Computed values

## Zr(NEtMe)4 adsorbed on bare Ru(0001), coverage 0.63 per nm², intact
r2SCAN+rVV10 results
shortest Zr(adsorbate)-Ru(surface) bond length: 2.83 Å
shortest N(adsorbate)-Ru(surface) bond length: 2.21 Å
shortest H(adsorbate)-Ru(surface) bond length: 2.06 Å
largest change in Zr-N bond length on adsorption: 0.133 Å
largest change in C-H bond length on adsorption: 0.030 Å
largest change in C-N bond length on adsorption: 0.024 Å